When C on O's site next to Ga on Zr's site in monoclinic ZrO2 in P21/c (charge +2, spin 1/2, on the O site with 3 Zr at a mean 2.09 Å, about C1 symmetry, nucleus: Zr with 7 O at 2.05 to 2.30 Å, 3.47 Å from the atom with the most spin) is calculated with PBEsol on HSE06 geometries (remark: the isotropic part is numerically unsure by about 3 MHz; the isotropic part lacks core polarization), the a<sub>iso</sub>(⁹¹Zr) is -13.0 MHz.